derived from HSE06, and from a hydrogen-like model (on r2SCAN+rVV10's band mass), and from the study of a defect (r2SCAN+rVV10, against HSE06's band edges) predicts that N on C's site in Ba3SrC6 (Cm) has an E_f(ionized donor, EF = E_CBM) of 0.39 eV.

r2SCAN predicts that Ta19Pt3Zn8 (Cm) has a density ρ of 15.32 g cm⁻³, an E_hull (compound itself excluded from the hull) of 105 meV atom⁻¹, an atomization energy per atom of 6.17 eV per atom and a DOS at EF of 0.89 per eV per atom.

r2SCAN predicts that orthorhombic Cr3MnFe4Al8Si8 (Cmm2) has a density ρ of 5.01 g cm⁻³, an E_hull (compound itself excluded from the hull) of 28 meV atom⁻¹, an atomization energy per atom of 4.34 eV per atom and a DOS at EF of 0.14 per eV per atom.

r2SCAN predicts that the (20-1) surface of CsRbSn2P2 (P21/m) has a surface energy per unit area of 0.2 J m⁻².

r2SCAN predicts that monoclinic CsAgZrSeS2 (P2_1/m) has a volume per atom of 27 Å3/atom.

r2SCAN predicts that orthorhombic Ir2CuB (Cmcm) has an E_f of -0.1 eV per atom.

HSE06 gives Th2MoO5 (I4/m) a computed band-gap energy of 1.4 eV.

r2SCAN+rVV10 predicts that monoclinic Na2Si7As6 (P2_1/m) has a magnetic moment of 0.0 μB per atom.